With HSE06@PBE, we obtain for a sheet of InS (+1.5% uniaxial strain in its plane, at right angles to a shortest lattice vector) a computed smallest direct gap of 2.386 eV.

Calculations on a two-dimensional structure of bismuth telluroiodide (BiTeI) with DFT-PBEsol yield a hole mass (harmonic mean over directions) of 0.718 m_e and a mean in-plane Young's modulus of the sheet of 26.06 N/m.

Calculations on rhombohedral AlBAs2 (R3m) (uniaxial strain ∥ [0001]: -1.5%) with DFT-PBE yield a computed smallest direct gap of 0.631 eV.

With DFT-PBE, we obtain for orthorhombic ordered Zr0.5Ti0.5Ge (Pmn2_1) a density of states within about 0.2 eV of the Fermi level of 0.298 states/eV per atom.

With DFT-PBEsol, we obtain for rutile iron(II) fluoride (in the MnF2 lattice) (remark: doubtful: the gap is so narrow that the bands may be crossed or inverted) a computed smallest direct gap of 0.052 eV.

Calculations on half-Heusler NiScSb with DFT (LDA) (remark: doubtful: the gap is so narrow that the bands may be inverted) yield a hole mass (harmonic mean over directions) of 0.355 m_e.

Calculations on orthorhombic ReMo2WTe8 (Pmm2) with DFT (LDA) yield a volume of 24 Å³ per atom.

With SevenNet-l3i5 (machine-learned potential), we obtain for Hg2ZnSeTe2 (I-4m2) a volume of 32 Å³ per atom.

With DFT-PBE, we obtain for monoclinic Fe11Mo6C5 (C2/m) a formation energy of 0.0 eV per atom.

With DFT-PBE, we obtain for tetragonal Ca4PBiO (I4mm) (+1% isotropic strain within the (100) plane) an energy relative to the unstrained cell of 1.546 meV/atom and a mean in-plane stress, positive in tension of 0.978 GPa.

With DFT-PBEsol, we obtain for rhombohedral ordered In0.2Al0.8P (R3m) (uniaxial strain ∥ [0001]: +1%) a hole mass (harmonic mean over directions) of 0.359 m_e, an energy relative to the unstrained cell of 0.902 meV/atom and a uniaxial stress, positive in tension of 1.375 GPa.

Calculations on trigonal ordered W0.5Mo0.5N (P-3m1) with PET-OMAD-S (machine-learned potential) yield a shear modulus (Hill average) of 207.8 GPa, a Young's modulus (Hill average) of 522.6 GPa, an elastic constant C11 of 546.7 GPa, an elastic constant C12 of 250.4 GPa, an elastic constant C13 of 241.7 GPa and an elastic constant C33 of 682.5 GPa.